Computed values

Within derived from first-order quasi-harmonic phonons in HSE06 (with r2SCAN's k-mesh correction), rhombohedral Zn₃BeSi₂O₈ (space group R3) is found to have a HSE06 thermoelastic relaxation strength Δ at 300 K of 0.73 parts per thousand.